- Al$_3$In$_2$AsP$_4$ (R3m): r2SCAN electron effective mass 0.35 m₀
- YZr2Au3 (P4/mmm): optB88-vdW electronic DOS in a window of about ±0.2 eV centered on the Fermi energy 1.106 states/eV per atom
- Al$_5$Cu$_2$NiIr$_2$ (Cm), +1.5% (010) biaxial strain: r2SCAN volume per atom 14.6 Å^3/atom
- Zn$_3$Be$_2$Se$_3$Te$_2$ (R3m): r2SCAN theoretical band-gap energy 1.41 eV
- Ti$_2$AgLi$_3$Cs$_4$Te$_8$ (C2), +2% (001) biaxial strain: B3LYP theoretical band-gap energy 2.51 eV
- AlFe$_4$Hf$_3$ (R$\bar{3}$m): PBEsol volume per atom 13.9 Å^3/atom
- Sn$_3$Fe$_2$La$_9$ (P$\bar{3}$m1): r2SCAN unit-cell parameter a 7.358 angstrom, length of lattice vector c 9.044 angstrom, ρ 6.727 g/cm^3, mean nearest-neighbour (NN) spacing 2.822 angstrom
- FeLiCs$_2$Cl$_6$ (Fm$\bar{3}$m): PBEsol (remark: not the ground state; doubtful) harmonic average of the effective mass of holes over crystal directions 1.068 m₀
- B2 CoSi, ferromagnetic (110) planes stacked antiferromagnetically: r2SCAN electronic DOS in a window of about ±0.4 eV centered on the Fermi energy 0.693 states/eV per atom, largest on-site spin moment 0.364 Bohr magnetons
- W$_3$Zr$_2$Nb$_3$ (Immm), cell parameters taken from Nb$_3$V$_2$W$_3$: PET-MAD-S 1.6 (machine-learned potential) bulk modulus K 213 GPa
- Pt4Au3Sn (I4/mmm), on the lattice of Pt4Cu3Sn: r²SCAN+rVV10 electronic DOS in a window of about ±0.2 eV centered on the Fermi energy 0.295 states/eV per atom
- Al$_2$Tl$_2$Se$_3$S (Pm): TPSSh theoretical minimum direct energy gap 3.161 eV, median ħω of optical transitions 5.703 eV
- CdI3 (C2): r²SCAN+rVV10 theoretical band-gap energy 2.13 eV
- Al$_2$Cu$_3$RhTi$_2$ (P3m1): PET-OMat-S (machine-learned potential) C44 42.53 GPa, ν$_H$ 0.315, polycrystalline P-wave velocity 5.718 km/s, transverse elastic wave velocity in the polycrystal 2.972 km/s, θ$_D$ from elastic constants 405.8 K
- SnHg3S4 (P-43m), +1% biaxial strain in the (001) plane: r2SCAN electron effective mass 0.31 m₀
- Al$_6$Te$_2$Se$_3$S (P3m1), +2% (0001) biaxial strain, out-of-plane dimension fixed: TM theoretical band-gap energy 1.21 eV
- AgY$_2$Mg (P4/mmm): rSCAN (remark: doubtful: it includes the strain energy of another functional's geometry) E$_{form}$ -0.22 eV per atom
- Mn$_3$MoS$_4$ (P$\bar{4}$3m): r2SCAN (remark: doubtful) ρ 3.691 g/cm^3, mean nearest-neighbour (NN) spacing 2.377 angstrom, unit-cell parameter a 5.594 angstrom, average S-site bond length (4 nearest neighbors) 2.393 angstrom
- SrMgZnF6 (P312), -1% biaxial strain in the (0001) plane: r2SCAN strain energy per atom 1.197 meV atom⁻¹, average in-plane stress (tensile positive) -1.094 GPa
- BeLiNaGeSe$_4$ (I$\bar{4}$): r2SCAN electron effective mass 0.69 m₀
- ZrSr$_2$O$_2$S$_2$ (I4/mmm): PBEsol transverse elastic wave velocity in the polycrystal 3.497 km/s, θ$_D$ from elastic constants 433.6 K
- MnAg$_2$GeO$_5$ (P4/nmm): PBE+U volume per atom 13.5 Å^3/atom
- Hf$_2$BAs (Cmcm): PBEsol θ$_D$ from elastic constants 387.4 K
- Co$_5$Ru (P$\bar{6}$2m): PBEsol E$_{form}$ 0.09 eV per atom